Simulation summary

orthorhombic AgNb [Cmmm, no. 65] was studied in SCAN, where its mean atomic volume equals 17 Å3/atom.